According to DFT (LDA), perovskite BaTiO$_3$ with 2 Nd substituting for Ba and 1 Ba vacancy per 8 formula units (most favorable arrangement found, cell and ions relaxed, space group P4mm, referred to pseudo-cubic axes a ≤ b ≤ c) (remark: not checked against measurements; the cell is polar, so this may be a frozen ferroelectric's response; includes local shifts around the defects) has a P$_{ion}$ (formal charges) of 16.6 μC/cm2.